Computed values

La3Ir in Pnma, (010) surface
functional: r²SCAN
work function: 2.57 eV

YNiIn2(041) in Cmcm, non-spin-polarized
functional: r²SCAN
work function: 3.78 eV

Sc6Pd5(001) in Immm
functional: r²SCAN
work function: 3.08 eV

MoCoB2(001) in Pnma, non-spin-polarized
functional: PBEsol
work function: 5.06 eV

BaAgO2 in P4/mmm, (101) surface
functional: r²SCAN
work function: 4.31 eV

Cu3Sc3Te8(0001) in R-3m
functional: r²SCAN
work function: 5.65 eV

CoBe2(011) in Cmcm, non-spin-polarized
functional: r²SCAN
work function: 4.67 eV

Sc5O6 in C2/m, (001) surface
functional: r²SCAN
work function: 3.25 eV

Zr5Ni4Al(211) in P4/m, non-spin-polarized
functional: r²SCAN
work function: 3.92 eV

Ti5GeSi2(001) in Cmcm
functional: r²SCAN
work function: 3.42 eV

MnGaGe(112) in P4/nmm
functional: r²SCAN
work function: 4.27 eV

Ti2BN(101) in Cmcm
functional: r²SCAN
work function: 3.59 eV